With DFT-r2SCAN, we obtain for CaNi2Pd2Ga6 in Amm2 a Ni–neighbour distance averaged over the 8 closest atoms of 2.517 Å.

Calculations on triclinic Sc10CoNi in P-1 with DFT-r2SCAN yield a Ni–neighbour distance averaged over the 8 closest atoms of 2.737 Å.